DFT results

When InGa3Ge2S2 in Pc is calculated with DFT-r2SCAN, the theoretical Eg is 1.00 eV.